DFT results

r2SCAN+rVV10 gives a surface Si atom (bonded to 4 Ni and Si, and to C of the adsorbate; 0.1 Å above the adsorbate-free surface's top heavy atom) beside reacted CF3 (split into CF2 (on Si) and F (on Si)) on bare NiSi(010), in the setting Pnma, whose b is the shortest axis (coverage 0.89 per nm²) (remark: the thin slab distorts; the surface is metastable, as it has a lower form; other products may be lower) a shortest bond length Si-Ni of 2.30 Å, a longest bond length Si-Ni of 2.42 Å, a bond length Si-Si of 2.48 Å and a bond length Si-C (to the adsorbate) of 2.01 Å.